First-principles data

columbite cobalt niobate
functional: DFT (LDA)
spin moment of Co: 0.60 μB